Computed values

r2SCAN run on Na5LiAl2F12(11-23) slab (R3, rhombohedral) (remark: perhaps lowered by a distortion) finished: surface energy per unit area = 0.63 J/m^2
anisotropic Eliashberg theory in PBEsol run on Nb2B2C (R-3m, rhombohedral) finished: superconducting transition temperature from anisotropic Eliashberg theory = 10.4 K
HSE06 run on Hf2ZrO3N2 (Cmcm, orthorhombic) finished: calculated band gap = 4.43 eV
HSE06 run on Al2SiO4F2 (P42/mnm, tetragonal) finished: calculated minimum direct energy gap = 7.78 eV